{"formula": "Y₃InSc₄Te₄", "sg": "#107", "xc": "DFT (LDA)", "remark": "doubtful: it includes the strain energy of another functional's geometry", "mixing energy relative to YScTe and InScTe in the P4/nmm structure [meV per atom]": 46.80}